Simulation summary

HSE06 predicts that Rh2Ge3O9 (space group C2/c) has a calculated E_g^dir of 2.98 eV.
HSE06 predicts that Li6InN3 (space group Pnma) has a calculated E_g^dir of 2.61 eV.